formula, space group, functional, energy below which phonons contribute half of the electrical resistivity at 77 K [meV]
cubic Zn₄Cu₄Ca₃, "I-43m, #217", r2SCAN, 11